| compound | symmetry | method | elastic constant C44 [GPa] | Poisson's ratio (Hill average) | Vickers hardness (empirical estimate) [GPa] | longitudinal speed of sound in a polycrystal [km/s] | transverse speed of sound in a polycrystal [km/s] | elastic Debye temperature [K] |
|---|---|---|---|---|---|---|---|---|
| Ga7N3P4 | R3m | DFT (PBEsol) | 51.99 | 0.279 | 8.270 | 6.108 | 3.384 | 443.4 |